{"formula": "Ta2AsP", "sg": "Imm2", "case": "-3% biaxial strain in the (001) plane, other dimensions held", "xc": "r2SCAN", "avg. NN distance r_NN [Å]": 2.500, "shortest P–neighbor distance in the first coordination shell [Å]": 2.480, "distance from phosphorus to the furthest atom in its first coordination sphere [Å]": 2.496}
{"formula": "Ga2AlBP4", "sg": "Cm", "xc": "r2SCAN", "CBM effective mass [m0]": 0.43}
{"formula": "Sc2Cr2Fe2O9", "sg": "#55", "xc": "PBE+U", "ΔH_f [eV/atom]": -2.44}
{"formula": "GeSiO4", "sg": "#4", "case": "+1.6% biaxial strain in the (001) plane, other dimensions held", "xc": "revPBE+D3(BJ)", "theoretical lowest direct bandgap [eV]": 4.260}
{"formula": "Pb7SnS4Se4", "sg": "#65", "xc": "PBE", "remark": "doubtful: it includes the strain energy of another functional's geometry", "ΔH_f [eV/atom]": -0.53}
{"formula": "Ni9Al2Ge", "sg": "#123", "case": "+0.75% biaxial strain in the (100) plane", "xc": "PBEsol", "total magnetic moment per atom [μB per atom]": 0.13}
{"formula": "SiGe", "sg": "#187", "case": "-1% biaxial strain in the (10-10) plane", "xc": "r2SCAN", "c-axis lattice parameter [Å]": 6.388, "D_calc [g cm⁻³]": 3.987, "avg. NN distance r_NN [Å]": 2.365, "shortest Si–neighbor distance in the first coordination shell [Å]": 2.347, "distance from silicon to the furthest atom in its first coordination sphere [Å]": 2.392, "lattice strain Δd/d_0 of the (10-10) planes [%]": 0.407}
{"formula": "Gd2ZnTiO6", "sg": "P21/c", "xc": "PBE+U", "maximum site-projected spin moment [Bohr magnetons]": 6.840}
{"formula": "Y3Sc2AlN6", "sg": "#156", "xc": "PBE", "theoretical band-gap energy [eV]": 0.21}
{"formula": "CdHgZn2S4", "sg": "#156", "case": "+1.2% biaxial strain in the (0001) plane", "xc": "PBEsol", "length of lattice vector a [Å]": 3.991, "c-axis lattice parameter [Å]": 12.99, "D_calc [g cm⁻³]": 5.300, "avg. NN distance r_NN [Å]": 2.386, "shortest Hg–neighbor distance in the first coordination shell [Å]": 2.519, "distance from mercury to the furthest atom in its first coordination sphere [Å]": 2.519}
{"formula": "Pb3ZrTi2O9", "sg": "P4mm", "case": "+2.25% biaxial strain in the (001) plane, other dimensions held", "xc": "PBE+U", "harmonic average of the effective mass of holes over crystal directions [m0]": 0.694}
{"formula": "KLiS2", "sg": "#194", "xc": "PBEsol", "ΔH_f [eV/atom]": -0.92}